Calculated properties

SCAN+rVV10 gives tetradymite-type Sb2SeTe2 in No. 166 a ΔEf of -0.16 eV atom⁻¹.
MACE-MPA-0 (machine-learned potential) gives SnPbTi2O6 in Amm2 (remark: without LO-TO splitting) an ω_max(Γ) of 620 cm⁻¹.
PET-OMAD-S (machine-learned potential) gives LiZnGe in No. 194 (remark: without LO-TO splitting) an ω_max(Γ) of 347 cm⁻¹.
In experiments on USb (phase not stated), the ordered moment is 2.82 μB (for U, 4.2 K). DFT (PBEsol) gives USb in No. 194 (wurtzite-type initial configuration) an electronic density of states near the Fermi level (within about 0.2 eV) of 3.530 states/eV per atom, a mean magnitude of the group velocity on the Fermi surface of 0.584 10⁵ m/s, a spin polarization P close to the Fermi level of 93.58 %, a maximum site-projected spin moment of 2.460 Bohr magnetons and an energy difference ΔE vs. the rock salt (B1) structure of 508.4 meV per atom.
HSE06 hybrid DFT predicts that V2MoGe2 in No. 127 (remark: without LO-TO splitting) has an ω_max(Γ) of 342 cm⁻¹.
r2SCAN+D3(BJ) predicts that C4H12CuN2O4 in P21/c (at 2 GPa) (remark: doubtful: two programs disagree under rVV10) has an electron effective mass m* of 4.34 m_0.
RPA@r2SCAN predicts that SrPd2SnP in No. 107 has a ΔEf of -0.76 eV atom⁻¹.
v2-sregTM gives LaPt4Si in No. 65 a computed electronic band gap of 0.00 eV.